## cubic perovskite potassium niobate, under biaxial strain of -0.75% in the (110) plane
SevenNet-0+D3(BJ) (machine-learned potential) results
lowest zone-center optical phonon frequency (negative if imaginary): -184.6 cm⁻¹

## fluorite-type PtSn₂
DFT-PBE results
elastic stiffness constant C44: 21.10 GPa

## CrN (I4/mmm), -2.4% uniaxial strain along [110]
DFT-PBE results
lattice parameter a: 2.904 Å
unit-cell parameter c: 4.131 Å
crystal density: 6.293 g/cc
mean distance to the closest neighbouring atom: 2.023 Å
shortest Cr–X distance (X in the first shell): 2.023 Å
maximum distance from Cr to its first-shell neighbors: 2.084 Å
experimental value: unstrained CrN (B1, Fm-3m): density 6.1 g/cm³ (X-ray density)

## Ta₃Si₃C₅ (Cm, no. 8)
DFT-PBEsol results
crystal density: 9.891 g/cc
mean distance to the closest neighbouring atom: 1.930 Å
lattice parameter a: 4.535 Å
b-axis length: 10.02 Å
unit-cell parameter c: 5.506 Å
interaxial angle β in the conventional cell: 112.8 °

## W₂IrPt (Pmm2, no. 25)
DFT-PBE results
remark: without LO-TO splitting
highest optical phonon frequency at Γ: 184 cm⁻¹

## YGaN₂ (I4₁/amd, no. 141)
DFT-r2SCAN results
remark: without LO-TO splitting
highest optical phonon frequency at Γ: 647 cm⁻¹

## InAl₅As₆ (Pmm2, no. 25)
DFT-PBEsol results
volume: 23.7 Å³ per atom

## Hg₂STe (P3m1, no. 156), under biaxial strain of +0.5% in the (0001) plane
DFT-PBEsol results
lattice strain Δd/d_0 of the (0001) planes: -0.409 %

## TiTaW2N4 (P3m1), at 3 GPa
DFT-PBE results
average DOS within approximately ±0.2 eV of the Fermi level: 0.499 states/eV per atom

## MoCrO₆ (Pm, no. 6)
PBE+D3(BJ) results
incompressibility: 22 GPa

## SrAl₂SnO₆ (R32, no. 155)
DFT-PBE results
remark: doubtful
harmonic average of the effective mass of holes over crystal directions: 2.210 m0

## InGaSSe, atomically thin sheet
BLYP results
remark: doubtful
CBM depth below vacuum: 4.49 eV